subsurface interstitial S under the N-terminated ε-TaN(10-11) surface, 1.2 S atoms/nm², most stable site 2.15 to 4.3 Å deep by rev-vdW-DF2 => largest displacement of a host atom 0.35 Å, strain energy of the host lattice 3.20 eV
interstitial fluorine just below the scandium-terminated (010) surface of ScSi, axes c < a < b, the most weakly bound atom of an adsorbed layer of 10.3 F atoms/nm² (6 per cell), with the others left on the surface, most stable site 2.15 to 4.3 Å deep by rev-vdW-DF2 => largest displacement of a host atom (in the cell, from all its F atoms together) 1.11 Å, strain energy of the host lattice (in the cell, from all its F atoms together) 4.73 eV
TS for inward diffusion of S into the stepped Mo(321) surface, areal density 1.8 S nm⁻², hop between the lowest-energy on-surface site and the lowest-energy site 2.15–4.3 Å beneath the surface by rev-vdW-DF2 (remark: the saddle leads to a state with a displaced host atom) => largest displacement of a host atom 1.99 Å, strain energy of the host lattice 6.35 eV
H adsorbed on Si-terminated TaSi₂(101̄2), 10 H adatoms per cell (9.8 nm⁻²), the most weakly bound one in its preferred site while the rest remain adsorbed by rev-vdW-DF2 (remark: metastable, as a structure with another adatom moved lies lower) => largest displacement of a host atom (in the cell, from all its H atoms together) 0.22 Å, strain energy of the host lattice (in the cell, from all its H atoms together) 0.97 eV
saddle point for O migration into the Ti(0001) surface, O at 1.9 at./nm², between its strongest binding sites on the surface and within 2.15 Å below it by rev-vdW-DF2 (remark: magnetic, but relaxed without spin) => largest displacement of a host atom 0.53 Å, strain energy of the host lattice 0.62 eV
O at a subsurface interstitial site of the Si-terminated C49-TiSi₂(021) surface, axes a < c < b, the most weakly bound atom of an adsorbed layer of 4.9 O atoms/nm² (4 per cell), with the others left on the surface, most stable site 2.37 to 4.73 Å deep by rev-vdW-DF2 (remark: the real surface would probably be partly covered by its own adatoms) => largest displacement of a host atom (in the cell, from all its O atoms together) 0.40 Å, strain energy of the host lattice (in the cell, from all its O atoms together) 2.25 eV
adatom of fluorine on the Ti₅Si₃(0001) surface terminated by a mixed silicon–titanium layer, 2.1 F atoms per nm², energetically preferred site by rev-vdW-DF2 (remark: not fully relaxed) => largest displacement of a host atom 0.14 Å, strain energy of the host lattice 0.17 eV
P adsorbed on Si-terminated Mo₃Si(110), 1.5 P atoms per nm², energetically preferred site by rev-vdW-DF2 => largest displacement of a host atom 0.08 Å, strain energy of the host lattice 0.07 eV